Computed values

[PET-OMat-S+D3(BJ) (machine-learned potential)] CdHgZn3S5 in R3m (remark: without LO-TO splitting): highest zone-center phonon = 342 cm⁻¹